First-principles data

According to RPBE, Al at the Mo Σ3 (112) symmetric tilt GB with [1-10] tilt axis (bcc) (area per solute atom of 0.73 nm²) (remark: only its sign in r2SCAN was checked against measurements) has a change in Griffith work of interfacial separation per solute atom (Rice-Wang, negative if embrittling), solute at the energetically preferred site on either fracture surface of -0.71 eV.
At the RPBE ΔSCF on r2SCAN+rVV10 geometries level, a surface Ta atom (bonded to 5 N, and to O of the adsorbate; 0.6 Å below the adsorbate-free surface's top heavy atom) beside reacted CO (turned into CNO (with N from the slab, on Ta)) on clean, distorted cubic TaN(100) surface (at a coverage of 0.65/nm²) (remark: its lab check passed, but had no case like this; the thin slab distorts; the surface is metastable, as it has a lower form; includes a rearrangement of the slab; the slab is probably too thin, so it may be 0.4 eV off; its calibration, in a metal, may not carry over; other products may be lower) shows a Ta 4f7/2 core-level binding energy (CLBE, Fermi-level reference, aligned to one measured peak) of 23.83 eV.
At the r2SCAN ΔSCF on r2SCAN+rVV10 geometries level, a C atom (in a molecule with no bond to the surface; bonded to 2 C; one of 2 alike) of intact adsorbed 3-hexyne on (101) face of alpha-cristobalite SiO2 carrying 4.9 hydroxyls per square nanometre as single silanols (at a coverage of 0.61/nm²) (remark: not checked against measurements) shows a core-level C 1s binding-energy shift (relative to C bonded to 2 C in gaseous hexyne) of 0.13 eV, an initial-state part of the C 1s shift (relative to C bonded to 2 C in gaseous hexyne) of 0.84 eV and a final-state (screening) part of the C 1s shift (relative to C bonded to 2 C in gaseous hexyne) of -0.71 eV.
According to rev-vdW-DF2//r2SCAN+rVV10, the reaction N-InMe2* + NH3 + NH3 → N-InMe(NH2)* + CH4 + NH3 (co-reactant's ligand exchange; following N-H* + InMe3 → N-InMe2* + CH4; the grafted In is bonded to one N and two NH2 of the surface) on β-Si3N4(0001) with 6.0 surface NH2 and 6.0 surface NH species per square nanometre (surface supercell of 1.50 nm²) (remark: r2SCAN+rVV10 missed its lab check on barriers) has a forward reaction barrier from the adsorbed state of 1.35 eV, a transition-state energy relative to the separated reactants of 0.61 eV and a ΔE‡_rev (adsorbed products) of 1.78 eV.
According to r2SCAN, an O atom (bonded to 1 In, 1 Ga and 1 Zn; 3.67 Å from the defect) at an O vacancy (charge 0; the missing O was bonded to 4 Zn; nearest metals Zn at 1.7 Å, Zn at 1.8 Å, Zn at 2.0 Å, Zn at 2.1 Å and Zn at 2.8 Å) in amorphous In-Ga-Zn oxide (In:Ga:Zn = 1:1:4) (remark: such values missed their lab check; a learned potential made the glass; the sign means little, as η is near 1) has a ¹⁷O quadrupolar coupling constant C_Q of 4.20 MHz and a quadrupole asymmetry parameter η of 0.94.
According to PBEsol + Boltzmann transport, Al-terminated L12 Al3Sc(100) with one adsorbed F atom per cell (surface unit cell of area 134 Å²) (remark: the same calculation in r2SCAN missed its lab check on pure metals) has a diffuse scattering fraction 1 - p (0 for specular scattering) of 0.246, a one surface's contribution to (ρ − ρ0)d in a thick film of 6.55 μΩ cm nm, a cross section for diffuse scattering per defect of 30.3 Å² and a defect contribution to resistivity times film thickness, relative to the clean surface and normalized to 1 defect/nm² of 8.08 μΩ cm nm.
According to DLPNO-CCSD(T)/CBS//B3LYP-D4 plus ωB97M-V/SMD solvation, the formation of SiF3(SiH3) and SiH4 from HF and SiF2(SiH3)2 in aqueous solution (1 M undissociated species in pure water, implicit solvent only) (remark: checked against only a few measurements; the continuum hydrates HF too weakly) has a change in Gibbs energy on reaction at 25 °C of -155.2 kJ/mol.
At the LAK on r2SCAN geometries level, a Zn atom (bonded to 4 O at 1.91 to 2.05 Å) (the higher in coupling of 2 such) in amorphous indium gallium zinc oxide with an atomic ratio of In:Ga:Zn = 1:3:6 (defect-free quenched configuration #4) (remark: such values missed their lab check; a learned potential made the glass) shows a nuclear quadrupole coupling constant C_Q of ⁶⁷Zn of 34.6 MHz.
According to HSE06 ΔSCF on r2SCAN geometries, a Zn atom (neighbours O at 1.85, 1.96 and 2.03 Å; H at 1.71 Å; nearest metal Zn at 2.50 Å; 1.71 Å from the defect) at an O vacancy holding two H (charge 0; as two H on metals; the missing O was bonded to 1 In and 3 Zn; nearest metals Zn at 1.9 Å, In at 2.0 Å, Zn at 2.1 Å, Zn at 2.9 Å and Zn at 3.1 Å) in amorphous InGaZnO4 with a low mass density of 4.75 g cm⁻³ (remark: not checked against measurements; a learned potential made the glass) has a Zn 2p binding energy relative to the average for zinc in the defect-free film of -0.54 eV.
According to HSE06 ΔSCF on r2SCAN+rVV10 geometries, a surface Al atom (bonded to F and 4 O, and to Cl of the adsorbate; 1.8 Å below the adsorbate-free surface's top heavy atom) beside intact adsorbed SiH2Cl2 on am-Al2O3 with a surface F concentration of 7.2 at./nm² (at a coverage of 0.90/nm²) (remark: its lab check passed, but had no case like this; one small patch, and a learned potential made the glass; the surface is metastable, as it has a lower form) has a ΔBE(Al 2p3/2) vs. the substrate peak of 0.71 eV.
According to PBEsol, the coincidence interface of Mo(110) with Ti(0001) (matched at 15:14 surface cells, rotated by 0.4°, Ti strained by 1.4% and -0.6%) (remark: not checked against measurements; an idealized interface; the partner has distorted) has a Wcl inside Mo (interfacial Mo layer stays attached) of 5.96 J/m2.
According to HISS, Cl on O's site in amorphous In-Zn oxide (In:Zn = 1:1) (at an O site originally bonded to In at 2.08 Å, In at 2.09 Å, In at 2.26 Å, In at 2.33 Å, Fermi level at the conduction band minimum, against ½Cl2 and ½O2) (remark: a learned potential made the glass; not checked against measurements; one site in one model; includes a lasting rearrangement of the glass) has an E_form, charge state +1 of 1.80 eV.